When Au4CuBi4 [No. 121] is calculated with HSEsol, the computed energy band gap is 0.00 eV. We ran SevenNet-l3i5 (machine-learned potential) on GaB5P6 [No. 156] and found that its Hill shear modulus is 61.21 GPa, its isotropic Young's modulus in the Voigt–Reuss–Hill (VRH) scheme is 159.3 GPa, its C11 is 202.2 GPa, its C12 is 76.74 GPa, its C13 is 95.05 GPa and its C33 is 285.3 GPa. We ran PBEsol on ordered In0.5Ga0.5Se [No. 123] and found that its softest optical mode frequency at q = 0 (negative if unstable) is 50.52 cm-1. When Ag3AlF8 [No. 21] (uniaxial strain ∥ [100]: +2%) is calculated with PBEsol, the V/N is 15.5 A^3/atom. When Ca2AgBiS4 [No. 10] is calculated with AM05, the reciprocal of the direction-averaged inverse hole effective mass is 0.507 m_e. When Pb4HgTe5 [No. 12] is calculated with GFN1-xTB (tight binding), the softest optical mode frequency at q = 0 (negative if unstable) is 54.93 cm-1. When YAsTe [Pnma] is calculated with r²SCAN, the distance from yttrium to the furthest atom in its first coordination sphere is 3.373 Å. When lithium barium orthosilicate [No. 121] (-1% isotropic strain within the (100) plane) is calculated with r²SCAN, the electron band mass is 0.55 m_e.